RPBE on r²SCAN geometries run on IrSi (Pnma), Co in solid solution, rich limits from the elemental reference phases or the onset of spontaneous vacancy formation, neglecting secondary compound phases (remark: not checked against measurements) finished: equilibrium activation energy of diffusion as an interstitial, from its most stable site (Ir-rich) = 2.55 eV, equilibrium activation energy of diffusion as an interstitial, from its most stable site (Si-rich) = 3.88 eV
DFT (PBEsol) run on polar orthorhombic ZrO2 (No. 29) with 3.12% of the anions replaced by N and 1.56% of the O sites vacant to balance charge, coherent with the polar phase's (001) plane at +2% biaxial strain, in its own energetically preferred orientation, Zr32O61N2 simulation cell (remark: not checked against measurements) finished: energy relative to the polar Pca21 film = -14.0 meV per formula unit
r2SCAN meta-GGA run on Si2W (I4/mmm), fluorine trapped by the tungsten vacancy, F in 1-fold Si coordination (remark: not checked against measurements) finished: binding energy of interstitial F to the vacancy (positive if they attract, without zero-point energy) = 4.58 eV, binding energy of interstitial F to the vacancy (positive if they attract, with zero-point energy) = 4.59 eV
r²SCAN on r²SCAN+rVV10 geometries run on TiN(111) with NH adsorbed at 100% of the lattice positions that the next N atoms would occupy, O atom (bonded to Ru, and to Ti of the surface; one of 2 alike) of intact adsorbed RuO4, 1.08 nm⁻² coverage (remark: an idealized termination; a bond of the surface opens) finished: Bader charge of O (ground state) = -0.92 e, Bader charge of O (with the core hole, counting its charge) = -0.65 e, adsorbate's gain of Bader electrons with the core hole (which overstates the charge transfer) = 0.84
HSE06 hybrid DFT run on wurtzite AlN, defect pair of Zn replacing Al and Zn replacing Al, charge +1, spin 3/2, about Cs symmetry, nucleus: Al with 4 N at 1.88 to 1.89 Å, 3.73 Å from the atom with the most spin, mean of 2 alike finished: quadrupole coupling eQVzz/h of ²⁷Al = -2.28 MHz, field-gradient asymmetry η = 0.24, net spin on the atom (in its Voronoi cell) = 0.001 electrons, net s spin on the atom (in its PAW sphere) = -0.002 electrons, net p spin on the atom (in its PAW sphere) = 0.001 electrons, net d spin on the atom (in its PAW sphere) = 0.004 electrons
HSE06 hybrid DFT run on 4H-CSi, defect pair of interstitial N and Ti replacing Si, 4H polytype, charge +2, spin 1/2, on the quasi-cubic site of Si, about Cs symmetry, nucleus: Ti with 5 C at 1.96 to 2.79 Å, 1 N at 2.15 Å and 2 Si at 2.64 Å, part of the defect, 2.15 Å from the atom with the most spin finished: net spin on the atom (in its Voronoi cell) = -0.007 electrons, net s spin on the atom (in its PAW sphere) = -0.001 electrons, net d spin on the atom (in its PAW sphere) = -0.004 electrons
transition-state theory on rev-vdW-DF2 with r²SCAN+rVV10's prefactor run on single Pt adatom on 1.5%-biaxially-tensile-strained monolayer MoS2 (remark: the same calculation in r2SCAN+rVV10 missed its lab check on barriers) finished: rate per path of hopping in the easiest direction (25 °C) = 69 s⁻¹, rate per path of hopping in the easiest direction (100 °C) = 9400 s⁻¹, rate per path of hopping in the easiest direction (250 °C) = 2.6e+06 s⁻¹, rate per path of hopping in the easiest direction (400 °C) = 5.7e+07 s⁻¹
r2SCAN meta-GGA run on Al3Nb (I4/mmm), Mo replacing Al, lowest-energy inequivalent site, rich limits bounded by the elemental phases or spontaneous vacancy formation, competing compounds not considered (remark: not checked against measurements) finished: solution energy (Nb-rich, Mo from bulk Mo) = 1.45 eV, solution energy (Al-rich, Mo from bulk Mo) = 2.10 eV
PBEsol on HSE06 geometries run on alpha-quartz O2Si, defect pair of S replacing O and Ga replacing Si, charge 0, spin 1/2, about C1 symmetry, nucleus: O with 2 Si at 1.62 Å, 3.08 Å from the atom with the most spin finished: isotropic ¹⁷O hyperfine coupling a = -12.1 MHz, axial ¹⁷O hyperfine coupling b (A∥ = a + 2b) = -4.81 MHz, quadrupole coupling eQVzz/h of ¹⁷O = -5.04 MHz, net spin on the atom (in its Voronoi cell) = 0.034 electrons
optB88-vdW//rev-vdW-DF2 run on AlH2–acetylacetonate bond scission, AlH2(acac)* → AlH2* + acac*, on the aluminum-terminated Ni2Al3(10-11) surface, acac: acetylacetonate (remark: the same calculation in rev-vdW-DF2 missed its lab check; a bond is so stretched that an adsorbate may be little more than its pieces; the saddle has no imaginary mode on a rigid slab; the barrier may be far too high, as the path may not begin at the reactant's lowest pose) finished: activation barrier from the adsorbed reactant = 0.83 eV
r2SCAN meta-GGA run on θ-NTa (P-6m2), vacancy-assisted diffusion of substitutional Co on Ta sites, path: the lowest for long-range travel within one plane (remark: a rival form or path lies close; not checked against measurements) finished: migration volume (positive if pressure raises the barrier) = 3.8 Å³, slope of the migration barrier with tensile biaxial strain in the (001) plane = -186 meV/%, slope of the migration barrier with tensile strain under uniaxial stress along [100] (minimum over orientations) = -118 meV/%, slope of the migration barrier with tensile strain under uniaxial stress along [100] (maximum over orientations) = 37 meV/%
transition-state theory on RPBE with r²SCAN+rVV10's prefactor run on single Y atom adsorbed on Au(100) (remark: the same calculation in r2SCAN+rVV10 missed its lab check on barriers; the adatom is metastable, as it's lower once it enters or rearranges the surface) finished: rate per path of hopping in the easiest direction (25 °C) = 5.1 s⁻¹, rate per path of hopping in the easiest direction (100 °C) = 1200 s⁻¹, rate per path of hopping in the easiest direction (250 °C) = 560000 s⁻¹, rate per path of hopping in the easiest direction (400 °C) = 1.7e+07 s⁻¹
r²SCAN+rVV10 run on T-phase (P42/nmc) HfO2 (101) film with 6 layers of metal ions and vacuum on both sides, indexed on a 3.6 × 3.6 × 5.2 Å cell, with 2 H2O taken up on each face, doped with 2 Y for Hf and 1 O vacancy per 45 Å² cell, dopants in the second cation layer at the face with the lower vacuum level before doping (remark: not checked against measurements; sensitive to the arrangement of H) finished: mean change on doping in the bond vectors of cation layer 1 (counted from the face with the higher vacuum level before doping) = 0.01 Å, mean change on doping in the bond vectors of cation layer 2 (counted from the face with the higher vacuum level before doping) = 0.02 Å, mean change on doping in the bond vectors of cation layer 3 (counted from the face with the higher vacuum level before doping) = 0.04 Å, mean change on doping in the bond vectors of cation layer 4 (counted from the face with the higher vacuum level before doping) = 0.14 Å, mean change on doping in the bond vectors of cation layer 5 (counted from the face with the higher vacuum level before doping) = 0.47 Å, mean change on doping in the bond vectors of cation layer 6 (counted from the face with the higher vacuum level before doping) = 0.51 Å
ωB97X-D3(BJ) run on the gas-phase oxygen transfer IrH(PF3)3 + N2O → IrH(O)(PF3)3 + N2 finished: Hirshfeld charge on the Ir in the first reactant = -0.23 e, N-O distance (reacting bond in the second reactant) = 1.18 Å, N-O Mayer bond order (reacting bond in the second reactant) = 1.74, Hirshfeld charge on the N at the reaction site in the second reactant = 0.22 e
rev-vdW-DF2 run on elementary step *CH3C(O)2CHC(CH3)O → *acac + *O over Pt(111), acac: acetylacetonate finished: C-O distance in the transition state (breaking bond) = 1.88 Å, magnitude of the transition state's imaginary frequency (rigid slab) = 252 cm-1, net Bader charge on the adsorbate in the transition state = -0.80 e, zero-point correction to the forward barrier = -0.04 eV
ωB97M-V/SMD//B3LYP-D4 run on splitting of the silicon–hydrogen bond of SiH(SiH3)F–H (a cluster mimicking silicon) by HF dissolved in water, microsolvated by 3 extra waters, 1 mol/L etchant, associative route (remark: this method missed its lab check; the change with temperature is unreliable) finished: Gibbs energy barrier at 80 °C (largest rise from the reactants or any minimum reached first) = 66.6 kJ/mol, log10 of the Eyring rate per bond in s⁻¹ (80 °C, 1 mol/L of etchant) = 3.0
r2SCAN meta-GGA run on a-InGaZnO (In:Ga:Zn = 3:1:2), O atom (bonded to 1 In and 3 Zn; 3.10 Å from the defect) at an O vacancy with one H 2.8 Å away (charge -1; as H on metal; the missing O was bonded to 1 In, 1 Ga and 2 Zn; the metals nearest to the vacant site are Ga at 1.5 Å, In at 1.8 Å, Zn at 2.7 Å, Zn at 2.9 Å and Zn at 3.0 Å) (remark: not checked against measurements; a learned potential made the glass; it may ionize in a larger cell; metals trap two of the electrons, and in HSE06 such forms are almost never as stable as charge +1; without the cell's charged background, about 0.2 eV higher per unit of positive charge; with the core hole its sign may differ) finished: initial-state O 1s binding-energy shift (relative to its element's mean in the defect-free film) = 0.31 eV, initial-state O 1s binding-energy shift (relative to the same atom without the defect) = 0.14 eV
r²SCAN on HSE06 geometries run on ZrSiO4 (I41/amd), N on O's site next to N on O's site, charge +1, spin 1/2, about C1 symmetry, nucleus: Si with 3 O at 1.62 Å and 1 N at 1.77 Å, 2.57 Å from the atom with the most spin (remark: a lower, rearranged state exists; the isotropic part lacks core polarization) finished: isotropic ²⁹Si hyperfine coupling a = -67.3 MHz, axial ²⁹Si hyperfine coupling b (A∥ = a + 2b) = -6.76 MHz
LAK on r²SCAN geometries run on Sb-site-doped InSb (F-43m) with 2.3×10²⁰ Te atoms per cm³ (1.56% of that sublattice), regular array of uncharged dopant atoms, r2SCAN+rVV10-optimized cell of the undoped host, spin-orbit effects omitted (remark: not checked against measurements) finished: band velocity relative to the undoped band's (corrected for the array's band folding, at the Fermi surface) = 0.98, spectral weight kept by the unfolded band (at the Fermi surface) = 98 %, share of the band on Te (at the Fermi surface) = 1.3 %, share of the band on the replaced atom before doping (at the Fermi surface) = 0.8 %
r²SCAN on HSE06 geometries run on monoclinic HfO2 (P21/c), Al on Hf's site next to W on Hf's site, charge 0, spin 1/2, about C1 symmetry, nucleus: Hf with 7 O at 2.02 to 2.24 Å, 3.38 Å from the atom with the most spin (remark: hardly checked against measurements for such a metal; the isotropic part lacks core polarization) finished: isotropic ¹⁷⁷Hf hyperfine coupling a = 30.5 MHz, axial ¹⁷⁷Hf hyperfine coupling b (A∥ = a + 2b) = 0.95 MHz
r2SCAN meta-GGA run on B3 AlAs, Cu replacing Al, charge state -2 finished: Bader charge of As (mean over 4 atoms 2.4 Å from the defect's centre) = -1.79 e, Bader charge of Al (mean over 11 atoms 4.0 Å from the defect's centre) = 2.01 e
PBE0-D3(BJ) on r²SCAN+rVV10 geometries run on amorphous SrTiO3, reaction Ti-O + HF → Ti-F + H-O of one molecule with one Ti-O bond, at one 1.8 Å bond picked for a low transition state, with the attacked Ti bonded to 5 O, and the leaving O to 1 Ti and 3 Sr at angles of 100°, 100° and 106° to the bond (remark: a learned potential made the glass; the molecule falls apart with no barrier; the attacked bond doesn't fully break) finished: calculated gap of the cell at Γ (in the product) = 5.52 eV
RPBE ΔSCF on r²SCAN+rVV10 geometries run on W(110) (clean surface), C atom (bonded to 2 H, C and Ga, and to W of the surface; one of 3 alike) of intact adsorbed GaEt3, 0.88 nm⁻² coverage (remark: its lab check passed, but had no case like this; at best metastable, as a reacted form is lower) finished: core-level C 1s binding energy (from the Fermi level, calibrated to one measured line) = 283.70 eV
r²SCAN ΔSCF run on monoclinic ZrO2 (P21/c), Hf on Zr's site next to La on Zr's site, charge -1, atom: Hf with 7 O at 2.06 to 2.21 Å, part of the defect (remark: such values missed their lab check, which had only other elements; the frozen core may make Hf's shifts 10 to 20% too large) finished: core-level Hf 4f binding-energy shift (relative to Hf on Zr's site at charge 0) = -0.18 eV, initial-state part of the Hf 4f shift (relative to Hf on Zr's site at charge 0) = -0.18 eV, final-state (screening) part of the Hf 4f shift (relative to Hf on Zr's site at charge 0) = 0.00 eV
r²SCAN ΔSCF on r²SCAN+rVV10 geometries run on amorphous Al2O3 with 7.2 OH per nm², C atom (bonded to 3 H and C; one of 6 alike) of intact adsorbed Mo(NtBu)2(NMe2)2, coverage 0.45 per nm² (remark: not checked against measurements; one small patch, and a learned potential made the glass; the surface is metastable, as it has a lower form; at best metastable, as a reacted form is lower; a bond of the surface opens) finished: core-level C 1s binding-energy shift (relative to C bonded to 3 H and C in gaseous Mo(NtBu)2(NMe2)2) = 0.34 eV, initial-state part of the C 1s shift (relative to C bonded to 3 H and C in gaseous Mo(NtBu)2(NMe2)2) = 0.85 eV, final-state (screening) part of the C 1s shift (relative to C bonded to 3 H and C in gaseous Mo(NtBu)2(NMe2)2) = -0.51 eV
HSE06 hybrid DFT run on V_Si near the SiO2/Si0.5Ge0.5(001) interface (Si0.5Ge0.5 pseudomorphic to Si), 0.9 Å into the Si0.5Ge0.5 from interface 1, at a site bonded to 1 Ge + 2 O + 1 Si (remark: one site in one model; shallow levels aren't counted; the defect moves or rebonds away from this site) finished: stable charge with the Fermi level at the VBM of Si0.5Ge0.5 = 0.00 e, stable charge with the Fermi level at the CBM of Si0.5Ge0.5 = -1 e
r2SCAN meta-GGA run on amorphous In-Ga-Zn oxide (In:Ga:Zn = 2:3:1), In atom (with a share of the trapped electrons; neighbours O at 2.11, 2.14, 2.16 and 2.24 Å; nearest metal In at 2.75 Å; 4.32 Å from the defect) at interstitial H (charge -1; as a hydroxyl; nearest metals Ga at 2.5 Å, In at 2.7 Å, Ga at 2.9 Å, In at 2.9 Å and Ga at 3.1 Å) (remark: not checked against measurements; a learned potential made the glass; metals trap two of the electrons, and in HSE06 such forms are almost never as stable as charge +1; without the cell's charged background, about 0.2 eV higher per unit of positive charge; with the core hole its sign may differ) finished: initial-state In 1s binding-energy shift (relative to its element's mean in the defect-free film) = 0.20 eV, initial-state In 1s binding-energy shift (relative to the same atom without the defect) = 0.05 eV
r2SCAN meta-GGA run on indium zinc oxide (amorphous, 1 In per 3 Zn), O atom (bonded to 4 Zn; 3.97 Å from the defect) at interstitial H (charge -1; as a hydroxyl; nearest metals Zn at 2.4 Å, Zn at 2.7 Å, Zn at 2.7 Å, In at 2.8 Å and In at 2.9 Å) (remark: such values missed their lab check; a learned potential made the glass; it may ionize in a larger cell; metals trap two of the electrons, and in HSE06 such forms are almost never as stable as charge +1; includes a lasting rearrangement of the glass) finished: quadrupole coupling C_Q of ¹⁷O = -1.53 MHz, field-gradient asymmetry η = 0.27
HSE06 on r²SCAN geometries run on a-InGaZnO (In:Ga:Zn = 1:3:6), O atom (bonded to 1 In and 3 Zn; 3.93 Å from the defect) at an O vacancy holding two H (charge 0; as two H on metals; the missing O was bonded to 2 Ga and 1 Zn; nearest metals Ga at 1.8 Å, Ga at 1.9 Å, Zn at 2.5 Å, Ga at 2.6 Å and Zn at 3.2 Å) (remark: such values missed their lab check; a learned potential made the glass) finished: quadrupole coupling C_Q of ¹⁷O = -2.64 MHz
r²SCAN on r²SCAN+rVV10 geometries run on freestanding HfO2 membrane with (111) faces and 6 cation layers, derived from the polar oIII polymorph (Pca2_1), polar axis c, with 1 × (OH⁻ added on the positive face and H⁺ added on the negative face), doped with 1 Si for Hf per 45 Å² cell, dopants in the outermost cation layer at the polarization's negative face (remark: not checked against measurements; includes a lasting rearrangement of the host; sensitive to the arrangement of H) finished: change on doping in the vacuum-level step (polarization's positive face minus polarization's negative face) = -0.90 eV
G0W0@ωB97X-D3(BJ)//ωB97X-D3(BJ) run on gaseous Ga(EtCp)Me2, name: (ethylcyclopentadienyl)dimethylgallium (remark: not checked against measurements) finished: binding energy of occupied level 20 (counted from the highest, with levels of like energy grouped) = 25.3 eV, binding energy of occupied level 21 (counted from the highest, with levels of like energy grouped) = 25.3 eV, binding energy of occupied level 22 (counted from the highest, with levels of like energy grouped) = 26.6 eV
ωB97X-D3(BJ) run on the gas-phase protolysis Pt(CH3)2(NH2)Cp + NH3 → Pt(CH3)(NH2)2Cp + CH4 finished: reaction entropy at 298 K and 1 bar = -16.9 J/(mol K), zero-point contribution to the reaction enthalpy = -0.1 kJ/mol